Calculated properties

r2SCAN+rVV10 gives the reaction O-H* + O-SiH3* → (O)2SiH2* + H2 (later ligand exchange; following O-H* + SiH3(NiPr2) → O-SiH3* + HNiPr2; the grafted Si is bonded to one O of the surface) on OH-covered a-SiO2 with 4.1 OH nm⁻² (lateral cell area of 1.45 nm²) (remark: one patch of a glass that a learned potential made) a lower bound on the imaginary vibrational wavenumber of the transition state of 997 cm^-1.